Calculated properties

[PET-OMAD-S (machine-learned potential)] MoTa3W4 (No. 123): formation energy from the elements = -0.1 eV/atom
[r²SCAN] LaLuO3 (No. 156): formation energy from the elements = -3.7 eV/atom
[r²SCAN] NdAuSb2 (P4/nmm): formation energy from the elements = -0.7 eV/atom
[LDA] CHfN2Nb3 (No. 44) (remark: doubtful: it includes the strain energy of another functional's geometry): formation energy from the elements = -1.4 eV/atom